Computed values

CuC₂N₈·H₂O (C2/c) / r²SCAN / mean Bader basin volume V_Bader of Cu: 10.0 Å3 / mean Bader basin volume V_Bader of C: 6.5 Å3 / mean Bader basin volume V_Bader of O: 17.0 Å3 / mean Bader basin volume V_Bader of N: 12.1 Å3 / mean Bader basin volume V_Bader of H: 2.5 Å3
MnTiV4O12 (C2) / r2SCAN+U / Vzz at the Mn nucleus: -3.92 ×10²¹ V/m² / electric field gradient asymmetry η at the manganese nucleus: 0.73 / abs(CQ) for Mn: 31.2 MHz / highest pure quadrupole resonance frequency of manganese: 8.64 MHz / Vzz at the Ti nucleus: 2.28 ×10²¹ V/m² / electric field gradient asymmetry η at the titanium nucleus: 0.40
Rh₃PdIn₄ (R3̄m) / r²SCAN / reflectance at a wavelength of 450 nm: 38 % / reflectance at a wavelength of 550 nm: 45 % / reflectance at a wavelength of 633 nm: 50 % / reflectance at a wavelength of 650 nm: 50 %
Cs₂Sm₂ZrS₆ (C2/m) / r2SCAN+rVV10 / electron effective mass me* along the b direction: 0.41 m0 / electron effective mass along a direction 19° from [101]: 0.84 m0 / electron effective mass along a direction 7° from [101̄]: 1.9 m0
Zr₅C₄N (R3̄m) / r²SCAN / average interband ε₂ between 800 and 2500 nm: 12
La₂Pd₄Al₅ (Fmmm) / r²SCAN / abs(CQ) for Pd: 38.1 MHz / highest pure quadrupole resonance frequency of palladium: 10.5 MHz
Ni₃In (P6₃/mmc) / r²SCAN / largest local spin moment inside an integration sphere: 0.43 μ_B
Hf₃Pt₂AuZn₃ (P6̄2m) / r²SCAN / rigidity modulus: 58.4 GPa / Young's modulus: 156 GPa / transverse contraction ratio: 0.34 / density: 14.1 g/cm³ / bulk modulus (K): 157 GPa / elastic anisotropy (universal index): 1.1
ScNiIrAl (F4̄3m) / r²SCAN / average volume per atom: 14.4 Å^3/atom
CaBi2PdO6 (R3) / r2SCAN shifted to the HSE06 gap / theoretical absorption onset energy minus bandgap: 0.21 eV / absorption threshold for vertical transitions at α = 10 μm⁻¹: 2.91 eV / optical absorption coefficient for vertical transitions at a wavelength of 589 nm: 0.00 per μm / ideal solar conversion efficiency of a 0.5 micron thick PV cell without phonon-assisted absorption: 10.4 %
Hf₂Ni₂Cu (Immm) / r²SCAN / Bader partial charge averaged over Hf sites: 1.47 e / Bader partial charge averaged over Ni sites: -1.20 e / Bader partial charge averaged over Cu sites: -0.53 e
CaMgBe₂H₈ (P3̄) / r²SCAN / ab-plane effective electron mass: 0.72 m0 / effective electron mass in the c direction: 2.0 m0